{"compound": "In–P bond oxidation in In(OH)₂(H₂O)-PH₂ (InP cluster model) by aqueous Cl₂", "system": "reactants plus 3 explicit H2O, etchant conc. 1 M, multistep oxidative route", "method": "LC-ωPBE-D3(BJ)/SMD//B3LYP-D4", "remark": "this method missed its lab check; in ωB97M-V/SMD it lies below a neighboring minimum, so is no barrier from that side; includes the metal's uptake of water; the metal may hold too few waters", "Gibbs energy of the first transition state relative to the separated reactants (P-Cl forms and Cl-Cl breaks, 25 °C) [kJ/mol]": -3.8}
{"compound": "aqueous-phase silicon–nitrogen bond hydrolysis assisted by NH₃ in silicon nitride modeled as the SiF₃-N(SiH₃)₂ cluster", "system": "3 extra explicit H2O, [etchant] = 1 M, associative pathway", "method": "PBE0-D3(BJ)/SMD//B3LYP-D4", "remark": "this method missed its lab check; no saddle was found, so a constrained structure stands in for it", "Gibbs free energy change at 25 °C from the separated reactants to transition state 1 (Si-O bond-forming step) [kJ/mol]": 36.9}
{"compound": "aqueous cleavage of the Si-O bond of SiF2-O in the ring SiF2O(SiH2O) (a cluster model of strained SiO2) by acid hydrolysis with H3O⁺", "system": "3 extra explicit H2O, [etchant] = 1 M, associative pathway", "method": "DLPNO-CCSD(T)/CBS//B3LYP-D4 plus ωB97M-V/SMD solvation", "remark": "this method missed its lab check; no saddle was found, so a constrained structure stands in for it; probably too high, as the hydronium must stay beside the bond", "Gibbs free energy change at 25 °C from the separated reactants to transition state 1 (Si-O bond-forming step) [kJ/mol]": 38.1}
{"compound": "the aqueous oxidation of the Ge-Si bond of GeF3-SiH3 (a cluster model of SiGe) by H2O2", "system": "3 further explicit waters, etchant at 1 mol/L, multistep oxidation", "method": "PBE0-D3(BJ)/SMD//B3LYP-D4", "remark": "this method missed its lab check; no saddle was found, so a constrained structure stands in for it", "Gibbs energy of the first transition state relative to the separated reactants (Si-O forms, Ge-Si breaks and 2 H transfers, 25 °C) [kJ/mol]": 32.3}
{"compound": "aqueous reaction in which H₃PO₄ breaks the Sn-O bond of the Sn(CH₃)(OH)₂-OSn(OH)₂CH₃ cluster (a model for a tin-oxo metal oxide resist)", "system": "1 M etchant, 3 more waters treated explicitly, bond from the metal to the incoming group forms first", "method": "ωB97M-V/SMD//B3LYP-D4", "remark": "this method missed its lab check; no saddle was found, so a constrained structure stands in for it; includes the metal's uptake of water; the metal may hold too few waters; forms with a further bridge, which can be much lower, were left out", "Gibbs free energy change at 25 °C from the separated reactants to transition state 1 (Sn-O bond-forming step) [kJ/mol]": -14.0, "Gibbs free energy of TS3 (Sn-O bond cleavage) relative to the separated reactants at 25 °C [kJ/mol]": -24.7}
{"compound": "the aqueous oxidation of the Si-Si bond of SiHF2-SiH3 (a cluster model of silicon) by HO2⁻", "system": "3 further explicit waters, etchant at 1 mol/L, multistep oxidation", "method": "r2SCAN-D4/SMD//B3LYP-D4", "remark": "this method missed its lab check; no saddle was found, so a constrained structure stands in for it; in ωB97M-V/SMD it lies below a neighboring minimum, so is no barrier from that side", "Gibbs free energy change at 25 °C from the separated reactants to transition state 1 (Si-O bond-forming step) [kJ/mol]": 15.0}
{"compound": "the aqueous cleavage of the Si-N bond of Si(NHSiH3)2F-NHSiH3 (a cluster model of silicon nitride) by NH2O⁻", "system": "3 further explicit waters, etchant at 1 mol/L, associative path", "method": "LC-ωPBE-D3(BJ)/SMD//B3LYP-D4", "remark": "this method missed its lab check; the vibrations don't confirm a saddle", "Gibbs free energy change at 25 °C from the separated reactants to transition state 1 (Si-O bond-forming step) [kJ/mol]": 32.3}
{"compound": "the aqueous cleavage of the Si-O bond of C8H24O4Si4 (SMILES C[Si]1(C)O[Si](C)(C)O[Si:1](C)(C)[O:2][Si](C)(C)O1, between its mapped atoms) by acid hydrolysis with H3O⁺", "system": "3 further explicit waters, etchant at 1 mol/L, associative path", "method": "LC-ωPBE-D3(BJ)/SMD//B3LYP-D4", "remark": "this method missed its lab check; a structure keeps a stray imaginary mode; probably too high, as the hydronium must stay beside the bond", "free energy of TS1 (Si–O formation with H transfer) relative to the isolated reactants at 25 °C [kJ/mol]": 93.2}
{"compound": "wet-etch step in which aqueous HF₂⁻ breaks the Si-O bond of the SiO₂ cluster model SiF₃-OSiH₃", "system": "3 extra explicit H2O, [etchant] = 1 M, associative pathway", "method": "r2SCAN-D4/SMD//B3LYP-D4", "remark": "this method missed its lab check; in ωB97M-V/SMD it lies below a neighboring minimum, so is no barrier from that side", "free energy of TS1 (Si–F formation with H transfer) relative to the isolated reactants at 25 °C [kJ/mol]": 14.0, "TS3 free energy referenced to the free reactants (H transfer, 25 °C) [kJ/mol]": -48.9}
{"compound": "Ge–O bond cleavage in GeF₃-OGe(OH)₃ (a cluster model of GeO₂) by HF together with H₃O⁺ in aqueous solution", "system": "with 3 extra water molecules treated explicitly, 1 mol L⁻¹ preassembled etchant, via an associative pathway", "method": "PBE0-D3(BJ)/SMD//B3LYP-D4", "remark": "this method missed its lab check; in ωB97M-V/SMD it lies below a neighboring minimum, so is no barrier from that side", "Gibbs free energy change at 25 °C from the separated reactants to transition state 1 (Ge-O bond-forming step) [kJ/mol]": 25.3, "TS3 free energy referenced to the free reactants (H transfer, 25 °C) [kJ/mol]": -35.0}
{"compound": "oxidation of Ge(GeH₃)(SiH₃)(OH)-GeH₃ (a cluster analogue of SiGe) at its Ge-Ge linkage by H₂O₂ in aqueous media", "system": "reactants plus 3 explicit H2O, etchant conc. 1 M, multistep oxidative route", "method": "ωB97M-V/SMD//B3LYP-D4", "remark": "this method missed its lab check; in ωB97M-V/SMD it lies below a neighboring minimum, so is no barrier from that side", "Gibbs energy change at 25 °C on going from the separated reactants to transition state 1 (Ge-O formation accompanied by 3 H transfers) [kJ/mol]": 107.9}
{"compound": "the aqueous cleavage of the Si-H bond of Si(GeH3)2F-H (a cluster model of SiGe) by HF2⁻", "system": "3 further explicit waters, etchant at 1 mol/L, associative path", "method": "ωB97M-V/SMD//B3LYP-D4", "remark": "this method missed its lab check; no saddle was found, so a constrained structure stands in for it", "free energy of TS1 (Si–F formation with H transfer) relative to the isolated reactants at 25 °C [kJ/mol]": 26.6}
{"compound": "silicon–bromine bond hydrolysis in SiH₃-Br by liquid water", "system": "associative pathway in pure water, 3 extra explicit H2O", "method": "r2SCAN-D4/SMD//B3LYP-D4", "remark": "this method missed its lab check; no saddle was found, so a constrained structure stands in for it; in ωB97M-V/SMD it lies below a neighboring minimum, so is no barrier from that side", "Gibbs free energy change at 25 °C from the separated reactants to transition state 1 (Si-O bond-forming step) [kJ/mol]": 18.9}
{"compound": "the aqueous oxidation of the Ge-Si bond of Ge(OSiH3)(SiH3)2-SiH3 (a cluster model of SiGe under its native oxide) by HO2⁻", "system": "3 further explicit waters, etchant at 1 mol/L, multistep oxidation", "method": "r2SCAN-D4/SMD//B3LYP-D4", "remark": "this method missed its lab check; no saddle was found, so a constrained structure stands in for it", "Gibbs free energy change at 25 °C from the separated reactants to transition state 1 (Ge-O bond-forming step) [kJ/mol]": 20.1}
{"compound": "aqueous oxidation of the Si-H bond of Si(AsH2)(SiH3)(OH)-H (a cluster model of silicon with arsenic) by H2O2", "system": "reactants plus 3 explicit H2O, etchant conc. 1 M, multistep oxidative route", "method": "ωB97M-V/SMD//B3LYP-D4", "remark": "this method missed its lab check; in ωB97M-V/SMD it lies below a neighboring minimum, so is no barrier from that side", "free energy of TS1 (Si–O formation with H transfer) relative to the isolated reactants at 25 °C [kJ/mol]": 68.4}
{"compound": "the aqueous oxidation of the Ge-H bond of Ge(SiH3)2F-H (a cluster model of SiGe) by HO2⁻", "system": "3 further explicit waters, etchant at 1 mol/L, multistep oxidation", "method": "PBE0-D3(BJ)/SMD//B3LYP-D4", "remark": "this method missed its lab check; no saddle was found, so a constrained structure stands in for it", "Gibbs free energy change at 25 °C from the separated reactants to transition state 1 (Ge-O bond-forming step) [kJ/mol]": 17.5}
{"compound": "Si–O bond cleavage in Si(OH)₃-OSiH₃ (a cluster model of SiO₂) by H₂SO₄ in aqueous solution", "system": "with 3 extra water molecules treated explicitly, 1 mol L⁻¹ preassembled etchant, via an associative pathway", "method": "PBE0-D3(BJ)/SMD//B3LYP-D4", "remark": "this method missed its lab check; in ωB97M-V/SMD it lies below a neighboring minimum, so is no barrier from that side", "Gibbs energy change at 25 °C on going from the separated reactants to transition state 1 (Si-O formation accompanied by 2 H transfers) [kJ/mol]": 59.3}
{"compound": "aqueous oxidation of the Si-Si bond of SiH2(OH)-SiH2CH3 (a cluster model of carbon-doped silicon) by peracetic acid", "system": "reactants plus 3 explicit H2O, etchant conc. 1 M, multistep oxidative route", "method": "ωB97M-V/C-PCM//B3LYP-D4", "remark": "this method missed its lab check; in ωB97M-V/SMD it lies below a neighboring minimum, so is no barrier from that side", "Gibbs energy change at 25 °C on going from the separated reactants to transition state 1 (Si-O formation accompanied by 2 H transfers) [kJ/mol]": 82.7, "G(TS2, 2 H transfers) − G(separated reactants) at 25 °C [kJ/mol]": 81.6}
{"compound": "oxidation of the Si–H bond in Si(OH)₃-H by peracetic acid in aqueous solution", "system": "reactants plus 3 explicit H2O, etchant conc. 1 M, multistep oxidative route", "method": "ωB97M-V/C-PCM//B3LYP-D4", "remark": "this method missed its lab check; in ωB97M-V/SMD it lies below a neighboring minimum, so is no barrier from that side", "free energy of TS1 (Si–O formation with H transfer) relative to the isolated reactants at 25 °C [kJ/mol]": 70.4}
{"compound": "the aqueous cleavage of the Si-N bond of Si(NH2)2F-NHSiH3 (a cluster model of silicon nitride) by NH3", "system": "3 further explicit waters, etchant at 1 mol/L, associative path", "method": "ωB97M-V/SMD//B3LYP-D4", "remark": "this method missed its lab check; the vibrations don't confirm a saddle", "free energy of TS1 (Si–O formation with H transfer) relative to the isolated reactants at 25 °C [kJ/mol]": 47.3}
{"compound": "reaction Si(OSiH₃)F₂-OSiH₃ + CH3COOH (aq, Si-O cleavage, SiO₂ cluster model)", "system": "3 extra explicit H2O, [etchant] = 1 M, associative pathway", "method": "ωB97M-V/C-PCM//B3LYP-D4", "remark": "this method missed its lab check; in ωB97M-V/SMD it lies below a neighboring minimum, so is no barrier from that side", "Gibbs free energy change at 25 °C from the separated reactants to transition state 1 (Si-O bond-forming step) [kJ/mol]": 47.7}
{"compound": "the aqueous oxidation of the Si-C bond of Si(OSiH3)3-CH3 (a cluster model of a low-k organosilicate) by H2O2", "system": "3 further explicit waters, etchant at 1 mol/L, multistep oxidation", "method": "ωB97M-V/SMD//B3LYP-D4", "remark": "this method missed its lab check; in ωB97M-V/SMD it lies below a neighboring minimum, so is no barrier from that side", "Gibbs energy change at 25 °C on going from the separated reactants to transition state 1 (Si-O formation accompanied by 2 H transfers) [kJ/mol]": 104.2}
{"compound": "aqueous Si-Br scission on post-halogen-etch Si (Si(SiH₃)₃-Br cluster) with F⁻ as the attacking species", "system": "3 extra explicit H2O, [etchant] = 1 M, associative pathway", "method": "ωB97M-V/SMD//B3LYP-D4", "remark": "this method missed its lab check; no saddle was found, so a constrained structure stands in for it; in ωB97M-V/SMD it lies below a neighboring minimum, so is no barrier from that side", "Gibbs free energy change at 25 °C from the separated reactants to transition state 1 (Si-F bond-forming step) [kJ/mol]": 35.6}
{"compound": "the aqueous cleavage of the Si-O bond of SiF3-OSi(OH)2F (a cluster model of SiO2) by F⁻", "system": "3 further explicit waters, etchant at 1 mol/L, associative path", "method": "ωB97M-V/SMD//B3LYP-D4", "remark": "this method missed its lab check; no saddle was found, so a constrained structure stands in for it; in ωB97M-V/SMD it lies below a neighboring minimum, so is no barrier from that side", "Gibbs free energy change at 25 °C from the separated reactants to transition state 1 (Si-F bond-forming step) [kJ/mol]": 6.5}